Computed values

formula & symmetry & system & theory & remark & substitution energy [eV] \\
\hline
SnGeSi4 & Cm & In substitutional on Si (site 3 of 8), 1 in 24 & DFT-PBE & doubtful: it includes the strain energy of another functional's geometry & 0.93 \\
RhCo & P-6m2 & Ru substitutional on Co, 1 in 18 & DFT-PBEsol & - & 0.05 \\
ordered Ge0.4Si0.6 & Cm & P substitutional on Si (site 4 of 6), 1 in 18 & MACE-MPA-0 (machine-learned potential) & - & -0.09 \\
ordered WGe0.5Si1.5 & Fdd2 & Sn substitutional on Si (next to 3 Ge, 2 Si and 5 W), 1 in 12 & DFT (LDA) & - & 1.90 \\